Simulation summary

Si(111), with one H on each top Si atom, etch step (*Si)3SiCl + HCl(g) → (*Si)2SiCl2 + *SiH (HCl breaking the Si-Si back bond), 1.15 nm² cell | transition-state theory on rev-vdW-DF2//r2SCAN+rVV10 (remark: r2SCAN+rVV10 missed its lab check on barriers; a higher saddle may lie on the way; a lower path may exist; other bonds change too) | log10(rate/s⁻¹) per free site, from the gas at 1 Torr and 25 °C -25.9 | log10(rate/s⁻¹) per free site, from the gas at 1 Torr and 250 °C -13.5 | log10(rate/s⁻¹) per free site, from the gas at 1 Torr and 600 °C -6.8 | log10 of the kinetic constant in s⁻¹ for the adsorbed molecule passing over the barrier at 25 °C -19.4 | log10 of the kinetic constant in s⁻¹ for the adsorbed molecule passing over the barrier at 250 °C -6.0